polar orthorhombic HfO2 (No. 29), substitutional Ti impurity at the Hf site next to a substitutional N impurity at the O site, charge 0, spin 1/2, on the O site with 3 Hf at a mean 2.10 Å, about C1 symmetry, nucleus: O with 3 Hf at 2.11 to 2.21 Å and 1 Ti at 2.28 Å, 2.68 Å from the atom with the most spin; PBEsol on HSE06 geometries (remark: this charge is never the stable one; the electron may be partly the host's own); isotropic ¹⁷O hyperfine coupling a: -15.2 MHz; axial ¹⁷O hyperfine coupling b (A∥ = a + 2b): -6.96 MHz; quadrupole coupling eQVzz/h of ¹⁷O: -2.15 MHz; net spin on the atom (in its Voronoi cell): 0.045 electrons